DFT results

PW6B95-D3(BJ)//ωB97X-D3(BJ) predicts that the gas-phase reaction between PtF₆ and SiH₃ yielding PtF₅ and SiH₃F by abstraction (remark: the same calculation in ωB97M-V missed its lab check on transition metals' reaction enthalpies; strong spin-orbit coupling is left out) has a 298 K reaction enthalpy of -430.5 kJ/mol.

ωB97X-D3(BJ) gives gaseous Sn(OH)(OiPr)⁻ (doublet, anion of: hydroxo(isopropoxo)tin) a vibrational zero-point energy of 2.980 eV.

r²SCAN-D4//ωB97X-D3(BJ) gives gas-phase NH₂⁺ formation via e⁻ + TiCl(NH₂) → TiCl + NH₂⁺ + 2e⁻ (remark: not checked against measurements) a minimum energy thermochemically required for the reaction at 0 K of 15.01 eV.

RPBE gives O lattice diffusion in face-centred cubic Cu (remark: the same calculation in r2SCAN missed its lab check) a migration barrier of the interstitial O of 0.47 eV.

transition-state theory on r²SCAN+rVV10 predicts that the reaction O-H* + Hf(NEtMe)4 → O-Hf(NEtMe)3* + HNEtMe (first ligand exchange) on hydroxylated ZrO₂ (monoclinic) (1̄11), 4.5 bridging OH/nm^2 (1.33 nm² supercell) (remark: this method missed its lab check on barriers; crowded by its periodic images) has a log10 of the rate constant in s⁻¹ from the adsorbed state at 100 °C of 10.5, a log10 of the rate constant in s⁻¹ from the adsorbed state at 200 °C of 11.0, a log10 of the rate constant in s⁻¹ from the adsorbed state at 300 °C of 11.3 and a log10 of the rate constant in s⁻¹ from the adsorbed state at 400 °C of 11.5.

RPBE-D3//r²SCAN+rVV10 predicts that H₂S on amorphous Ta₂O₅ with 4.7 OH/nm² (intact molecule, surface coverage 0.79 nm^-2) (remark: not checked against measurements; one small patch, and a learned potential made the glass; the surface is metastable, as it has a lower form) has an adsorption energy (negative if bound) of -0.52 eV.

PBEsol gives TiO₂ crystallized in the anatase phase (monodomain epitaxial (101) film, misfit strain -3%, C2/m symmetry, ideal anatase cell setting, at 0 K and constant strain) (remark: the same calculation in r2SCAN+rVV10 missed its lab check) a Tr(ε_static)/3 of 43.3, an out-of-plane ε(0) of 67.4, a total (electronic + ionic) dielectric constant along a of 65.7, a b-axis static dielectric constant of 38.4 and a static permittivity ε_c of 25.8.

ωB97M-V//r²SCAN+rVV10 predicts that MeOH adsorbed on a free monolayer of MoS2, with one top S in 16 missing (coverage 0.72 per nm², intact) (remark: not checked against measurements) has an adsorption energy (negative if bound) of -0.33 eV.